DFT results

formula & space group & case & method & remark & result \\
\hline
4H-SiC & P63mc & Au on Si's site, 4H polytype, charge -2, spin 1/2, on the hexagonal site of Si, about Cs symmetry, nucleus: C with 4 Si at 1.87 to 1.90 Å, 4.76 Å from the atom with the most spin, mean of 2 alike & HSE06 & - & A$_{iso}$(¹³C) 13.7 MHz; anisotropic ¹³C HFC A$_{aniso}$ (A∥ = A$_{iso}$ + 2A_aniso) 5.12 MHz; spin density integrated over the atom's Voronoi cell 0.043 electrons; site-projected net spin of s character (PAW sphere) 0.003 electrons; atomic p spin population ρ$_{p}$ (PAW sphere) 0.027 electrons \\
C & Fd-3m & Cr on C's site, charge -1, spin 1/2, about D2d symmetry, nucleus: C with 4 C at 1.52 to 1.54 Å, 5.05 Å from the atom with the most spin, mean of 4 alike & r²SCAN on HSE06 geometries & in a test radical the isotropic part was over 25% off the all-electron value & A$_{iso}$(¹³C) 1.84 MHz; anisotropic ¹³C HFC A$_{aniso}$ (A∥ = A$_{iso}$ + 2A_aniso) 0.14 MHz \\